[ωB97M-V/SMD//B3LYP-D4] aqueous cleavage of the Si-Si bond of SiH-Si under the dimer of a nine-atom cage cut from Si(100) and capped with H (a cluster model of silicon) by water, 3 further explicit waters, in pure water, direct path with no adduct (remark: this method missed its lab check): Eel(reactant complex) − Eel(separated reactants) = -20.6 kJ mol⁻¹, electronic energy of the first transition state relative to the separated reactants (Si-O forms, Si-Si breaks and 2 H transfers) = 83.8 kJ/mol, Eel(INT, bond broken, new group on the center) − Eel(separated reactants) = 65.8 kJ mol⁻¹, relative electronic energy of TS2 (2 H transfers, separated reactants as zero) = 81.6 kJ mol⁻¹, E_elec(PC) rel. to isolated reactants = -74.7 kJ mol⁻¹
[rev-vdW-DF2] HCN adsorbed on the Al/Ni termination of NiAl(110): change in zero-point vibrational energy (ZPVE) upon adsorption = 0.05 eV, net QTAIM charge on the adsorbate = -1.54 e, adsorbate-induced work function change, one adsorbate per 0.94 nm² = -0.24 eV, highest-frequency harmonic mode of the adsorbate = 2913 cm⁻¹
[B3LYP-D4/C-PCM] the fourth transition state in the aqueous cleavage of the Si-O bond of Si(OSiH3)3-OH (a cluster model of SiO2) by HF with HCl, 3 further explicit waters, etchant at 1 mol/L, its parts already together, associative path; at this point: H transfer: interatomic distance r(Si-O) for the bond to the departing group = 1.718 Å, modulus of the imaginary frequency ωi = 444 cm⁻¹
[CCSD(T)//PBE0-D3(BJ)] gas-phase reaction GaMe2(acac) → GaMe(acac) + Me, acac: acetylacetonato (remark: not checked against measurements): enthalpy of bond dissociation at 298 K = 334.1 kJ mol⁻¹
[HSE06 on r2SCAN geometries] underdense amorphous InGaZnO4 of density 5.53 g/cm³, Ga atom (bonded to 4 O; 2.66 Å from the defect) at an O vacancy holding one H (charge +1; as H on metal; the missing O was bonded to 1 In, 1 Ga and 1 Zn; nearest metals Zn at 1.9 Å, In at 2.1 Å, Ga at 2.7 Å, Zn at 3.4 Å and Zn at 3.4 Å) (remark: such values missed their lab check; a learned potential made the glass; includes a lasting rearrangement of the glass): nuclear quadrupole coupling constant C_Q of ⁷¹Ga = 19.9 MHz
[HSE06] zincblende GaP (F-43m), substitutional Cl impurity at the P site (remark: a charge may not be stable): (2-/0) charge transition level above the VBM = 2.23 eV, (2-/0) charge transition level below the CBM = 0.03 eV
[r2SCAN + dilute-defect thermodynamics with r2SCAN vibrations] cubic Al3 Li1 (Pm-3m), Li on the Al site (remark: not checked against measurements): log10 of the equilibrium defect site fraction (per lattice site) at 400 °C, on-stoichiometry = -2.3, base-10 logarithm of the equilibrium number of defects per lattice site at 400 °C in off-stoichiometric material with 0.2 at.% excess aluminum = -2.4, base-10 logarithm of the equilibrium number of defects per lattice site at 400 °C in off-stoichiometric material with 0.2 at.% excess lithium = -2.2
[r2SCAN with semicore states] glassy In2O3, In atom (bonded to 6 O at 2.12 to 2.36 Å), defect-free, quenched sample 4 (remark: such values missed their lab check, which had only other elements; a learned potential made the glass): ¹¹⁵In quadrupolar coupling constant C_Q = 226 MHz
[a collision-limit estimate on PBE0-D3(BJ)] gas-phase reaction GaCl → Ga + Cl (remark: not checked against measurements): common logarithm of an upper bound on the high-pressure-limit rate constant in s⁻¹ at 200 °C = -35.8, common logarithm of an upper bound on the high-pressure-limit rate constant in s⁻¹ at 300 °C = -26.9, common logarithm of an upper bound on the high-pressure-limit rate constant in s⁻¹ at 400 °C = -20.7
[r2SCAN] polar orthorhombic (Pca21) ZrO2 with Ca on 3.12% of the cation sites and compensating vacancies on 1.56% of the O sites, clamped to the polar phase's (001) plane at +3% biaxial strain, in its own lowest orientation, one quasi-random Zr31CaO63 cell (remark: not checked against measurements): shortest cell edge in the pseudocubic setting = 4.993 Å, median of the three pseudocubic lattice parameters = 5.228 Å, longest pseudocubic lattice parameter = 5.447 Å
[r2SCAN+rVV10] Si3N4(0001) (β phase, clean surface), band of the skeletal bend at N bonded to two C and Hf (mixed with the skeletal bend at Hf bonded to four N and Si; one mode per cell) at the reacting site after the step Hf(NEtMe)4 → Hf(NEtMe)3* + NEtMe*, 1.5 nm² cell (remark: the product may have lower forms): share of the assigned vibration in the band = 40 %
[one-shot HSE06 on r2SCAN+rVV10 orbitals and geometries] (100) slab in vacuum with 6 cation layers cleaved from bulk α-PbO2-type SnO2 (space group Pbcn), indexed on a 4.7 × 5.7 × 5.2 Å cell, bare (remark: not checked against measurements; a one-shot gap may be too wide; the k-mesh can miss a band edge): χ (mean of both faces) = 6.42 eV, calculated band gap (counting any surface states) = 2.71 eV
[r2SCAN with spin–orbit coupling] cubic Au3 Cd1 (Pm-3m) (remark: not checked against measurements): total Fermi surface area, summed over both spins = 33.8 Å⁻², ⟨vF⟩ = 12.8 ×10⁵ m/s, DOS at EF = 0.300 states/(eV atom)
[RPBE-D3//r2SCAN+rVV10] RuCp2 adsorbed on amorphous SiO2 with 4.1 OH per nm², coverage 0.69 per nm², intact (remark: the same calculation in r2SCAN+rVV10 missed its lab check; one small patch, and a learned potential made the glass; the surface is metastable, as it has a lower form): E_slab+ads − E_slab − E_ads,free = -1.01 eV
[optB88-vdW//rev-vdW-DF2] Cu(dmap)2 adsorbed on Al-terminated θ-CuAl2(001) precovered with 1.1 dmap per nm², 1.83 nm² cell, dmap: 1-dimethylamino-2-propoxide (remark: the same calculation in rev-vdW-DF2 missed its lab check on clean surfaces; the surface itself rearranges): chemisorption or physisorption energy (negative if bound) = -4.67 eV, change in adsorption energy relative to the clean surface (positive = weaker binding) = 0.17 eV
[r2SCAN (VASP)] cubic As1 Ga1 (F-43m), Ga-site Y at the (111) ESF, charge 0: relaxation volume far from the fault = 21.1 Å3